{"formula": "CdFRaSb", "sg": "P4/nmm", "case": "Se substitutional on Sb (Se(Sb)), 1 in 8", "xc": "r2SCAN", "lattice parameter along the a axis [Å]": 4.729, "lattice parameter c [Å]": 9.778, "average distance from the dopant site to its 4 nearest neighbors [Å]": 2.922, "volume change per atom [%]": -0.628}
{"formula": "CuS2Y", "sg": "P212121", "case": "P substitutional on S (P(S)) (site 1 of 2), 1 in 16", "xc": "r2SCAN", "lattice parameter along the a axis [Å]": 4.206, "lattice parameter b [Å]": 6.069, "lattice parameter c [Å]": 12.59, "average distance from the dopant site to its 5 nearest neighbors [Å]": 2.551, "volume change per atom [%]": 0.351}
{"formula": "SbSc5Si2", "sg": "Fmmm", "case": "Lu substitutional on Sc (Lu(Sc)) (4-fold site), 1 in 20", "xc": "r2SCAN", "lattice parameter along the a axis [Å]": 10.28, "lattice parameter b [Å]": 10.29, "lattice parameter c [Å]": 12.65, "average distance from the dopant site to its 4 nearest neighbors [Å]": 2.839, "volume change per atom [%]": 0.669}
{"formula": "ordered TiW0.5Mo0.5Te4", "sg": "P-6m2", "xc": "r²SCAN+rVV10", "lattice parameter along the a axis [Å]": 3.639, "lattice parameter c [Å]": 28.01}